Simulation summary

When Ta-site Ga in amorphous TaC (sample mean, one value per site) is calculated with RPBE on r2SCAN geometries (remark: not checked against measurements; a learned potential made the glass), the substitution energy (against bulk Ga and bulk Ta) is 2.76 eV. We ran rev-vdW-DF2 on the Pd_Ti defect 2.2 Å below the Ti(0001) surface (remark: this method missed its lab check on pure metals; magnetic, but relaxed without spin) and found that its substitution energy (Pd taken from solid Pd, Ti returned to solid Ti) is -0.65 eV and its segregation energy (from the like site 4.5 Å deep, negative if this site is favored) is 0.35 eV. When a substitutional Sc atom in the top layer of Cu(111) is calculated with rev-vdW-DF2 (remark: this method missed its lab check on pure metals), the substitution energy (Sc taken from solid Sc, Cu returned to solid Cu) is -0.68 eV and the segregation energy (from the like site 4.1 Å deep, negative if this site is favored) is -0.46 eV. When W-site Na in amorphous W50Si20N30 (sample mean, one value per site) is calculated with PBEsol on r2SCAN geometries (remark: not checked against measurements; a learned potential made the glass), the substitution energy (against bulk Na and bulk W) is 1.74 eV. When N-terminated ε-TaN(10-11) with one Ta atom 0.9 Å below the surface replaced by Ga is calculated with RPBE on rescaled rev-vdW-DF2 geometries (remark: the same calculation in rev-vdW-DF2 missed its lab check on pure metals; metastable, as a structure with a displaced host atom lies lower), the substitution energy (Ga taken from gaseous GaH3 minus 3/2 H2, Ta returned to solid Ta) is 1.13 eV and the segregation energy (from the like site 3.3 Å deep, negative if this site is favored) is -1.01 eV. We ran RPBE on rescaled rev-vdW-DF2 geometries on substitutional Ir at a top-layer Al site of the Al/Rh-terminated RhAl(110) surface (remark: the same calculation in rev-vdW-DF2 missed its lab check on pure metals) and found that its substitution energy (Ir taken from solid Ir, Al returned to solid Al) is 2.76 eV and its segregation energy (from the like site 4.3 Å deep, negative if this site is favored) is -0.75 eV. When Ir in place of one Ru atom 0.3 Å below the Ru(10-11) surface is calculated with BEEF-vdW on rescaled rev-vdW-DF2 geometries (remark: the same calculation in rev-vdW-DF2 missed its lab check on pure metals), the substitution energy (Ir taken from solid Ir, Ru returned to solid Ru) is -0.38 eV and the segregation energy (from the like site 4.4 Å deep, negative if this site is favored) is -0.17 eV. When B on Pd's site in amorphous Pd80Si20 (mean over sites) is calculated with RPBE on r2SCAN geometries (remark: not checked against measurements; a learned potential made the glass), the substitution energy (against bulk B and bulk Pd) is 1.09 eV. We ran RPBE on rescaled rev-vdW-DF2 geometries on palladium incorporated substitutionally at one lattice site 4.0 Å into ferromagnetic nickel from its (111) surface (remark: the same calculation in rev-vdW-DF2 missed its lab check on pure metals) and found that its substitution energy (Pd taken from solid Pd, Ni returned to ferromagnetic solid Ni) is 0.22 eV. We ran BEEF-vdW on rescaled rev-vdW-DF2 geometries on a single Ir-for-Si substitution 5.1 Å under the mixed Si–Ti termination of Ti5Si3(0001) (remark: the same calculation in rev-vdW-DF2 missed its lab check on pure metals; run without spin, though it may be magnetic) and found that its substitution energy (Ir taken from solid Ir, Si returned to solid Si) is 0.82 eV. When the TiSi(210) slab with one Ru atom substituted at the Ti site 0.8 Å below its Si/Ti-terminated surface (b shortest, a longest axis (b < c < a)) is calculated with rev-vdW-DF2 (remark: this method missed its lab check on pure metals), the substitution energy (Ru taken from solid Ru, Ti returned to solid Ti) is 0.77 eV and the segregation energy (from the like site 5.1 Å deep, negative if this site is favored) is -0.60 eV. When a single Br-for-Mo substitution 1.2 Å deep in the Si-terminated (10-11) slab of hexagonal MoSi2 (bromine relaxes away from the ideal site) is calculated with rev-vdW-DF2 (remark: this method missed its lab check on pure metals; metastable, as the impurity lies lower away from the site), the substitution energy (Br taken from gaseous HBr minus ½ H2, Mo returned to solid Mo) is 1.13 eV. We ran BEEF-vdW on rescaled rev-vdW-DF2 geometries on H_Mo in the first atomic plane of stepped Mo(321) (vacancy formation included, H at the side of the vacancy) (remark: the same calculation in rev-vdW-DF2 missed its lab check on pure metals) and found that its substitution energy (H taken from gaseous ½ H2, Mo returned to solid Mo) is -0.22 eV and its segregation energy (from the like site 4.0 Å deep, negative if this site is favored) is -2.95 eV. When one Nb-for-Si substitution 1.9 Å deep in PtSi(011) with Si termination (axis convention b < a < c) is calculated with RPBE on rescaled rev-vdW-DF2 geometries (remark: the same calculation in rev-vdW-DF2 missed its lab check on pure metals), the substitution energy (Nb taken from solid Nb, Si returned to solid Si) is 1.71 eV and the segregation energy (from the like site 5.1 Å deep, negative if this site is favored) is -0.09 eV. When one Sc-for-Al substitution 5.7 Å deep in NiAl(100) with Al termination is calculated with BEEF-vdW on rescaled rev-vdW-DF2 geometries (remark: the same calculation in rev-vdW-DF2 missed its lab check on pure metals; the clean slab may be magnetic), the substitution energy (Sc taken from solid Sc, Al returned to solid Al) is 0.56 eV. When a single Hf-for-Si substitution in the terminating Co/Si plane of CoSi2(110) is calculated with RPBE on rescaled rev-vdW-DF2 geometries (remark: the same calculation in rev-vdW-DF2 missed its lab check on pure metals), the substitution energy (Hf taken from solid Hf, Si returned to solid Si) is -0.03 eV and the segregation energy (from the like site 3.8 Å deep, negative if this site is favored) is -0.35 eV. We ran rev-vdW-DF2 on a single Pd-for-W substitution 5.1 Å under the terminating Si plane of tetragonal WSi2(112) (remark: this method missed its lab check on pure metals) and found that its substitution energy (Pd taken from solid Pd, W returned to solid W) is 1.19 eV. When Si-terminated C49-TiSi2(021) with one Ti atom 1.3 Å below the surface replaced by As (a < c < b, As relaxes away from the substitutional site) is calculated with r2SCAN+rVV10 on rescaled rev-vdW-DF2 geometries (remark: the same calculation in rev-vdW-DF2 missed its lab check on pure metals; the real surface would probably be partly covered by its own adatoms; metastable, as the impurity lies lower away from the site), the substitution energy (As taken from gaseous AsH3 minus 3/2 H2, Ti returned to solid Ti) is 1.97 eV. When Sn in place of one Si atom in the top plane of the Ni/Si-terminated NiSi(010) surface (axes b < a < c) is calculated with r2SCAN+rVV10 on rescaled rev-vdW-DF2 geometries (remark: the same calculation in rev-vdW-DF2 missed its lab check on pure metals), the substitution energy (Sn taken from solid α-Sn, Si returned to solid Si) is -0.48 eV and the segregation energy (from the like site 5.0 Å deep, negative if this site is favored) is -1.89 eV. We ran PBEsol on r2SCAN geometries on Ta-site Zr in amorphous Ta4N (sample mean, one value per site) (remark: not checked against measurements; a learned potential made the glass) and found that its substitution energy (against bulk Zr and bulk Ta) is 0.00 eV. When Pd in place of one Si atom in the top plane of the Si-terminated IrSi(011) surface (axes b < a < c) is calculated with BEEF-vdW on rescaled rev-vdW-DF2 geometries (remark: the same calculation in rev-vdW-DF2 missed its lab check on pure metals), the substitution energy (Pd taken from solid Pd, Si returned to solid Si) is 1.65 eV. When Pd in place of one Si atom 0.4 Å below the Si-terminated NbSi2(10-12) surface is calculated with rev-vdW-DF2 (remark: this method missed its lab check on pure metals), the substitution energy (Pd taken from solid Pd, Si returned to solid Si) is 0.63 eV and the segregation energy (from the like site 4.1 Å deep, negative if this site is favored) is -0.76 eV. When one hydrogen atom replacing silicon 4.2 Å into CsCl-type RuSi from the (110) facet terminated by ruthenium and silicon (vacancy formation included, H at the side of the vacancy) is calculated with rev-vdW-DF2 (remark: this method missed its lab check on pure metals), the substitution energy (H taken from gaseous ½ H2, Si returned to solid Si) is 1.83 eV. We ran rev-vdW-DF2 on the Ir_Rh defect 5.2 Å below the Rh(110) surface (remark: this method missed its lab check on pure metals) and found that its substitution energy (Ir taken from solid Ir, Rh returned to solid Rh) is -0.06 eV.